| Compound | Symmetry | System | Method | Longest center-to-vertex distance in the Ge coordination polyhedron [angstrom] | (V − V0)/V0 [%] |
|---|---|---|---|---|---|
| V3GeN | Cmcm | at 2.5 gigapascals | r²SCAN | 2.555 | -1.201 |